DFT results

## monoclinic (NO)(PF6) (space group P21)
hybrid DFT (HSE06) results
theoretical minimum direct band gap: 4.81 eV

## SrBiFeTiO6 (space group R3)
r2SCAN+U results
density: 6.73 g/cc
E_compound − E_competing phases: 33 meV atom⁻¹

## rhombohedral SiPF7(10-14) surface (space group R3m)
r2SCAN+rVV10 results
surface formation energy: 0.10 J m⁻²

## tetragonal Cd3Se4 (space group P-421m)
r2SCAN+rVV10 results
magnetic moment: 0.00 Bohr magnetons per atom

## monoclinic Y2SbO4(AsO4) (space group P2/c)
hybrid DFT (HSE06) results
theoretical E_gap: 4.91 eV

## cubic La4Ge3 (space group I-43d)
DFT (r2SCAN) results
daylight transmittance at a film thickness of 10 nm: 28 %
−ε1/ε2 at 350 nm: 0.00
power reflection coefficient at 350 nm: 41 %
350 nm reflectivity contrast between light polarizations: 0 points

## SrBiScHfO6 (space group Pc)
DFT (r2SCAN) results
magnetic moment: 0.00 Bohr magnetons per atom

## Pb5Ti5O14 (space group P1)
Boltzmann equation in the hybrid HSE06 results
coherence (tunnelling) conductivity normalised to total κL at 300 K (HSE06 + BTE): 44.10 %
lattice thermal conductivity anisotropy ratio κ_max/κ_min at 300 K (BTE, HSE06): 2.27
lattice contribution to the thermal conductivity at 300 K, minimized over direction (Boltzmann equation, HSE06 hybrid functional): 0.97 W/mK
mean relative phonon linewidth at 300 K (BTE, HSE06): 6.18 %
directionally averaged HSE06 κL at 300 K: 1.7 W/mK